DFT results

| formula | space group | system | functional | result |
|---|---|---|---|---|
| Zr3Ta2Ga3C | Cmcm | - | r2SCAN | volume per atom 16.9 Å³/atom |
| K2AgSbS3 | P213 | - | mBJ | calculated TB-mBJ direct–fundamental bandgap difference ΔEg 0.02 eV |
| Ti4GeC3 | R-3m | - | r2SCAN | calculated band-gap energy 0.00 eV |
| Na3As | P63/mmc | (10-10) facet | r2SCAN+rVV10 | γ_surf 0.40 J/m^2 |
| Ba2Ag2CdTe2SeF2 | Imm2 | - | r2SCAN | enthalpy of formation -1.86 eV atom⁻¹ |
| CaAu(BF4)F6 | P3 | - | r2SCAN+rVV10 | net spin moment 0.00 μB per atom |
| Pt4Ag3Au5 | P-62m | - | r2SCAN | calculated density 17.39 g/cm³; energy relative to competing phases 48 meV/atom; E_coh 4.04 eV atom⁻¹; DOS at EF 0.39 per eV per atom |
| KSrTiTaN4 | P4/nmm | - | r2SCAN | Wulff-averaged surface energy 0.49 J/m^2; dominant facet family's share of the equilibrium crystal shape (ECS) area 73 %; Wulff shape flatness 5.22; crystal elongation from the Wulff construction 1; sphericity (Wulff construction) 0.60; E_form (5 nm NP) -1.219 eV atom⁻¹ |
| AgTa3S6 | P63/mcm | - | r2SCAN+rVV10 | calculated density 7.06 g/cm³; E_coh 5.74 eV atom⁻¹; DOS at EF 0.463 per eV per atom |
| Cs6ZrTeF8 | Fm-3m | - | r2SCAN+rVV10 | bulk modulus B 24 GPa |
| CaO3 | P-421m | - | HSE06 | calculated minimum direct band gap 4.84 eV |
| CaYGaGeO6 | Pm | - | r2SCAN | rigidity modulus 100 GPa; Young modulus 256 GPa |